| Compound | Case | Functional | Remark | Electron affinity χ [eV] |
|---|---|---|---|---|
| ZrMo2O8 | ultrathin sheet | DFT-PBEsol | - | 5.55 |
| Bi5SbSeTe8 | ultrathin sheet, strained -2% along both in-plane axes | DFT-PBEsol | - | 4.24 |
| Pt4Tl2Bi3I3 | ultrathin sheet | HSE06@PBE | doubtful | 3.60 |
| SnHgBi4Te8 | sheet | DFT-PBEsol | doubtful | 4.98 |
| IrNbS4 | ultrathin sheet, with the lattice vectors of TaNbS4 | DFT-PBE | - | 4.83 |
| ZrSnS4 | ultrathin sheet | revPBE | - | 6.18 |
| LaCl3 | ultrathin sheet | revPBE | - | 3.49 |
| CdI2 | sheet | SCAN | - | 3.69 |
| W2Mo2S5Se3 | sheet, +3.6% uniaxial strain in its plane, at right angles to a shortest lattice vector | optB88-vdW | doubtful | 3.99 |
| MgPbO2 | ultrathin sheet | PBE0@PBE | doubtful | 1.12 |
| As2SeTe2 | ultrathin sheet, with the lattice vectors of Sb2SeTe2 | BLYP | - | 4.82 |
| InI | ultrathin sheet | PW91 | - | 2.60 |